Simulation summary

* rutile SnO2 (P42/mnm), Hg_Sn defect, charge -1, spin 1/2, about C2h symmetry, nucleus: Sn with 6 O at 1.97 to 2.08 Å, 3.22 Å from the atom with the most spin, mean of 2 alike: DD-PBE0 on HSE06 geometries (remark: the isotropic part lacks core polarization) isotropic ¹¹⁹Sn hyperfine coupling a 70.2 MHz, axial ¹¹⁹Sn hyperfine coupling b (A∥ = a + 2b) -0.62 MHz
* alpha-Al2O3 (R-3c), C on Al's site next to Ge on Al's site, charge +1, spin 1/2, about C3 symmetry, nucleus: O with 1 C at 1.39 Å and 3 Al at 1.97 to 2.16 Å, 1.39 Å from the atom with the most spin, mean of 3 alike: HSE net p spin on the atom (in its PAW sphere) 0.041 electrons
* gaseous RuBr2(CO), name: dibromo(carbonyl)ruthenium: binary-encounter-Bethe (BEB) theory on G0W0 levels//ωB97X-D3(BJ) (remark: not checked against measurements) peak total electron-impact ionization cross section 17.0 Å², electron energy at the peak of the ionization cross section 70 eV
* o-HfO2 (Pca21), Sc_Hf–Si_Hf pair, charge -2, spin 1/2, about C1 symmetry, nucleus: O with 1 Si at 1.70 Å and 2 Hf at 2.09 to 2.24 Å, 1.7 Å from the atom with the most spin: HSE (remark: the electron may be partly the host's own) isotropic ¹⁷O hyperfine coupling a -38.7 MHz, axial ¹⁷O hyperfine coupling b (A∥ = a + 2b) -6.53 MHz, net spin on the atom (in its Voronoi cell) 0.040 electrons, net s spin on the atom (in its PAW sphere) 0.004 electrons, net p spin on the atom (in its PAW sphere) 0.028 electrons